Calculated properties

1. K2Sn(BO3)2 (R-3m): HSE06, on the structure from r²SCAN, of the electrons alone, at long wavelengths birefringence Δn calculated with HSE06 0.116, n (HSE06) 1.655